First-principles data

CaBeO2 (I-42d)
functional: HSE06
elastic stiffness coefficient c33: 125.4 GPa
elastic stiffness coefficient c44: 84.98 GPa
Poisson's ratio from the Hill-averaged bulk and shear moduli: 0.344
longitudinal wave velocity of the polycrystalline aggregate: 7.753 km/s
transverse wave speed c_T in a polycrystalline solid: 3.783 km/s
Debye temperature from elastic wave velocities: 584.1 K

GaCuHf (P-62m)
functional: r2SCAN
elastic stiffness coefficient c33: 213.3 GPa
elastic stiffness coefficient c44: 106.4 GPa
Poisson's ratio from the Hill-averaged bulk and shear moduli: 0.254
longitudinal wave velocity of the polycrystalline aggregate: 4.862 km/s
transverse wave speed c_T in a polycrystalline solid: 2.791 km/s
Debye temperature from elastic wave velocities: 368.0 K

Al6N4PAs (P3m1), in the Ga6N4PAs lattice
functional: r2SCAN
elastic stiffness coefficient c33: 214.0 GPa
elastic stiffness coefficient c44: 63.27 GPa
Poisson's ratio from the Hill-averaged bulk and shear moduli: 0.233
longitudinal wave velocity of the polycrystalline aggregate: 7.977 km/s
transverse wave speed c_T in a polycrystalline solid: 4.709 km/s
Debye temperature from elastic wave velocities: 638.4 K

Cu5Cd2Al (I4/mmm)
functional: r2SCAN
elastic stiffness coefficient c33: 144.2 GPa
elastic stiffness coefficient c44: 81.62 GPa
Poisson's ratio from the Hill-averaged bulk and shear moduli: 0.335
longitudinal wave velocity of the polycrystalline aggregate: 4.598 km/s
transverse wave speed c_T in a polycrystalline solid: 2.292 km/s
Debye temperature from elastic wave velocities: 318.5 K

CdMgTe2 (P-4m2)
functional: AM05
elastic stiffness coefficient c33: 46.91 GPa
elastic stiffness coefficient c44: 18.06 GPa
Poisson's ratio from the Hill-averaged bulk and shear moduli: 0.338
longitudinal wave velocity of the polycrystalline aggregate: 3.389 km/s
transverse wave speed c_T in a polycrystalline solid: 1.675 km/s
Debye temperature from elastic wave velocities: 172.3 K